Calculated properties

- SrNi2Sb2 (I4/mmm): r2SCAN, with a core hole site-averaged nickel 2p3/2 XPS binding energy calculated with a core hole 852.21 eV, range of Ni 2p3/2 core-level binding energies across sites 0.00 eV